Sr2CaO3 (Fddd) / DFT-r2SCAN / bandgap pressure coefficient αP: -5.5 meV/GPa / calculated band gap volume deformation potential: 0.55 eV / calculated logarithmic volume derivative of the minimum direct bandgap: 0.52 eV / inverse volume compressibility: 99.4 GPa
melilite-type Sr2MnGe2OS6 / DFT-r2SCAN / bandgap pressure coefficient αP: -30.6 meV/GPa / calculated band gap volume deformation potential: 1.41 eV / calculated logarithmic volume derivative of the minimum direct bandgap: 1.41 eV / logarithmic volume derivative of the magnetic moment: 0.05 / inverse volume compressibility: 46.1 GPa
CuZnGe2O6 (C2/c) / DFT-r2SCAN / bandgap pressure coefficient αP: -14.4 meV/GPa / calculated band gap volume deformation potential: 1.32 eV / logarithmic volume derivative of the magnetic moment: -0.06 / inverse volume compressibility: 91.2 GPa
C10H10F2O4S2 (P-1) / r2SCAN+rVV10 / bandgap pressure coefficient αP: -129 meV/GPa / calculated band gap volume deformation potential: 1.69 eV / calculated logarithmic volume derivative of the minimum direct bandgap: 1.72 eV / inverse volume compressibility: 13.1 GPa
NiCr5O9 (P-3) / r2SCAN+U / bandgap pressure coefficient αP: -4.2 meV/GPa / calculated band gap volume deformation potential: 0.94 eV / calculated logarithmic volume derivative of the minimum direct bandgap: 1.32 eV / logarithmic volume derivative of the magnetic moment: 0.28 / inverse volume compressibility: 224 GPa
Ag2VO2(AsO4) (P-1) / DFT-r2SCAN / bandgap pressure coefficient αP: 13.7 meV/GPa / calculated band gap volume deformation potential: -0.74 eV / calculated logarithmic volume derivative of the minimum direct bandgap: -0.64 eV / inverse volume compressibility: 53.9 GPa
RbBiCl4 (C2/c) / r2SCAN+rVV10 / bandgap pressure coefficient αP: -281 meV/GPa / calculated band gap volume deformation potential: 2.92 eV / calculated logarithmic volume derivative of the minimum direct bandgap: 2.89 eV / inverse volume compressibility: 10.4 GPa
SrGaNbO5 (C2/c) / DFT-r2SCAN / bandgap pressure coefficient αP: 15.0 meV/GPa / calculated band gap volume deformation potential: -1.62 eV / calculated logarithmic volume derivative of the minimum direct bandgap: -1.36 eV / inverse volume compressibility: 108 GPa
CoSiF6·6H2O (P-1) / r2SCAN+U+rVV10 / bandgap pressure coefficient αP: -16.9 meV/GPa / calculated band gap volume deformation potential: 0.31 eV / calculated logarithmic volume derivative of the minimum direct bandgap: 0.29 eV / logarithmic volume derivative of the magnetic moment: 0.00 / inverse volume compressibility: 18.3 GPa
CaCuScTe3 (P21/m) / r2SCAN+rVV10 / bandgap pressure coefficient αP: -32.7 meV/GPa / calculated band gap volume deformation potential: 1.45 eV / calculated logarithmic volume derivative of the minimum direct bandgap: 0.76 eV / inverse volume compressibility: 44.4 GPa
Th2SbON (I-4m2) / DFT-r2SCAN / bandgap pressure coefficient αP: -2.5 meV/GPa / calculated band gap volume deformation potential: 0.26 eV / calculated logarithmic volume derivative of the minimum direct bandgap: 0.37 eV / inverse volume compressibility: 103 GPa
C2H8CdCl3N (P21/c) / r2SCAN+rVV10 / bandgap pressure coefficient αP: 76.3 meV/GPa / calculated band gap volume deformation potential: -1.20 eV / calculated logarithmic volume derivative of the minimum direct bandgap: -1.20 eV / inverse volume compressibility: 15.7 GPa